Simulation summary

| formula | space group | case | functional | remark | result |
|---|---|---|---|---|---|
| AuCoO₂ (101̄0) | R3̄m, #166 | 8.3 Å thick | DFT-r2SCAN | - | magnetic moment per atom 0.3 μ_B/atom |
| PuB₁₂ (plutonium dodecaboride) | Fm3̄m, #225 | (001) slab, 3.7 Å thick | PBEsol+SOC | - | DOS near EF (about ±0.2 eV) 0.652 states/eV per atom; highest spin moment of any atom 4.221 μB; highest atom-resolved orbital moment mL in absolute value 1.633 μB |
| Sc2AlNbO7 | Cm | (010) surface, 4.4 Å film | DFT-r2SCAN | - | surface energy σ 1.4 J/m² |
| WV2O6 | P42/mnm | (100) surface, 4.6 Å film | HSE12s | - | highest spin moment of any atom 1.573 μB |
| KHBr₂ | I4/mcm, #140 | - | SCAN | - | me* 0.36 m_0 |
| Rh₂Ni | Pmmn, #59 | - | MACE-MPA-0 (machine-learned potential) | - | B0 249 GPa |
| TiRhCoSn (110) | F4̄3m, #216 | 4.4 Å thick | rVV10 | not the ground state | calculated bandgap energy 0.0 eV |
| MgCdZn2O4 | I-4m2 | (100) surface, 6.6 Å film | DFT-HSE06 | - | calculated Eg^dir 2.922 eV |
| GaAl₃As₂Sb₂ | P3m1, #156 | Hg-on-Ga substitution, 1 in every 4 substituted | DFT-HSE06 | - | calculated maximum bandgap in the neighbourhood of the Fermi energy 0.485 eV; calculated gap between the highest occupied and lowest unoccupied levels 0.000 eV |
| CrCuAl₂ | P4/mmm, #123 | neutral antisite Al on the Cr sublattice, 32-atom supercell, elemental reference states | optB88-vdW | doubtful: it includes the strain energy of another functional's geometry | formation enthalpy 0.9 eV |
| LuY₂FeCo₈ | R3m, #160 | - | N12 | doubtful: it includes the strain energy of another functional's geometry | E_f -0.2 eV atom⁻¹ |
| Ge₃Si (100) | P2₁/m, #11 | H-terminated 13.7 Å slab | DFT-HSE06 | - | calculated bandgap energy 1.2 eV |
| Ba₂Cu₂CoO₂SeS | Cmmm, #65 | - | DFT-PBEsol | - | DOS near EF (about ±0.4 eV) 0.467 states/eV per atom; spin polarization around the Fermi energy -54.14 %; highest spin moment of any atom 1.944 μB; enthalpy of mixing ΔH_mix from the I4/mmm end members Ba₂Cu₂CoO₂S₂ and Ba₂Cu₂CoO₂Se₂ 2.448 meV/atom |
| TiWMo₂Co₁₂ | P6̄m2, #187 | Re-on-Mo substitution, 1 in every 6 substituted | r2SCAN+rVV10+SOC | - | ΔE_sub 0.1 eV |
| RbAmCO₅ | P6₃/mmc, #194 | W-on-Am substitution, 1 in every 6 substituted | DFT-PBEsol | doubtful | DOS near EF (about ±0.4 eV) 0.376 states/eV per atom; spin polarization around the Fermi energy 99.96 % |
| Mg₆InGa₅ | C2/m, #12 | neutral interstitial Ga, 24-atom supercell, elemental reference states | TM | doubtful: it includes the strain energy of another functional's geometry | formation enthalpy 0.8 eV |
| PtCoRh₃Ni₃ | Pmm2, #25 | - | DFT-r2SCAN | - | cell length a 2.640 Å; b 3.651 Å; cell parameter along the c axis 10.52 Å; ρ 12.10 g cm⁻³; ⟨dNN⟩ 2.547 Å; Co–neighbour distance averaged over the 12 closest atoms 2.638 Å |
| Ga2GeO5 | Pnnm | - | PBE0 | - | calculated maximum bandgap in the neighbourhood of the Fermi energy 5.243 eV; calculated gap between the highest occupied and lowest unoccupied levels 5.243 eV |
| CaSc₂In₃ | P4/mmm, #123 | - | HSE12s | - | DOS near EF (about ±0.4 eV) 0.523 states/eV per atom |
| Y₂Pd₉Te | P4/mmm, #123 | Zr-on-Y substitution, 1 in every 4 substituted | HISS | - | DOS near EF (about ±0.4 eV) 0.309 states/eV per atom |
| Ca₄Ag₁₆Bi₃Sb | P4̄3m, #215 | - | DFT-PBEsol | - | average volume per atom 21 Å^3/atom |
| Ti2WMoTe8 | Pmm2 | Nb substituting for Mo, 1 in 4 | rVV10 | - | ΔE_sub -0.7 eV |
| CuIn₂Se₃Cl | P1, #1 | - | DFT-HSE06 | - | calculated maximum bandgap in the neighbourhood of the Fermi energy 1.656 eV; calculated gap between the highest occupied and lowest unoccupied levels 1.656 eV |
| Ag₂C₂N₂TeS | Pmn2₁, #31 | - | DFT-r2SCAN | - | ρ 3.838 g cm⁻³; ⟨dNN⟩ 1.600 Å; cell length a 4.519 Å; b 7.215 Å; cell parameter along the c axis 11.34 Å; ⟨dNN⟩ for S 1.650 Å |
| CoNi4 | R-3m | (10-11) surface, 6.3 Å film | SevenNet-0 (machine-learned potential) | - | surface energy σ 2.0 J/m² |
| MgPd₃Cu₂ (101̄0) | P3̄m1, #164 | 14.7 Å thick | r2SCAN-L | - | DOS near EF (about ±0.2 eV) 0.261 states/eV per atom |
| AlB2-type yttrium diboride | - | Pt-on-Y substitution, 1 in every 18 substituted | DFT-r2SCAN | doubtful: it includes the strain energy of another functional's geometry | ΔE_sub 2.2 eV |
| Ir₃Si₇ | Im3̄m, #229 | neutral vacancy on the Si sublattice (next to 3 Ir and 1 Si), 40-atom simulation cell | DFT-HSE06 | - | calculated maximum bandgap in the neighbourhood of the Fermi energy 0.581 eV; calculated gap between the highest occupied and lowest unoccupied levels 0.000 eV |
| Sc₆NiZn₅ (010) | Cmmm, #65 | 20.8 Å thick | DFT-PBEsol | - | surface energy σ 1.5 J/m² |
| Ba₃SiO | Imma, #74 | neutral vacancy on the Ba sublattice (site 1 of 2), 30-atom simulation cell | DFT-r2SCAN | - | largest displacement of a host atom 0.282 Å |
| CoNi₃Cu₂Al₆ | Amm2, #38 | Ga-on-Al substitution (next to 6 Al, 2 Cu and 6 Ni), 1 in every 12 substituted | DFT-PBEsol | - | ΔE_sub 0.5 eV |
| TaWO₄ | Cm, #8 | two-dimensional crystal, 1 monolayer | DFT-r2SCAN | - | DOS near EF (about ±0.2 eV) 0.324 states/eV per atom |